MgCd$_2$Zn$_3$O$_6$ [C2] was studied in PBE+D4, where its harmonic mean of the directional hole effective masses equals 0.378 m_0.